First-principles data

[DFT (r2SCAN)] CrTiZrN3 (I4mm), (110) surface plane, 8.7 Å thick: electron work function = 2.7 eV
[DFT (r2SCAN)] VHf2TaC4 (R-3m), neutral nitrogen interstitial (N_i), 32-atom supercell, elemental reference states: formation energy = 2.2 eV
[SOGGA] nine-layer rhombohedral BaRuO3, calcium replacing barium (Ca_Ba) (site 2 of 2), 1-in-6 replacement: density of states within about 0.4 eV of the Fermi energy = 0.596 states/eV per atom
[DFT (PBEsol)] SrRuAlO6 (P312): enthalpy of formation = -1.9 eV/atom
[DFT (PBEsol)] Pb2CdSnTe4 (R3m), neutral Cd-on-Te antisite (next to 3 Cd and 3 Pb), 32-atom cell, from the pure elements: formation energy = 1.7 eV
[DFT (PBEsol)] SrRhAuGa2 (P4/nmm): density of states within about 0.4 eV of the Fermi energy = 0.400 states/eV per atom
[SCAN+rVV10] Y6P3TeSe2 (P-1), bromine replacing selenium (Br_Se), 1-in-6 replacement (remark: doubtful: it includes the strain energy of another functional's geometry): ΔE_sub = 1.1 eV
[DFT (r2SCAN)] Nb4Co3IrPb4 (P-43m): enthalpy of formation = 0.0 eV/atom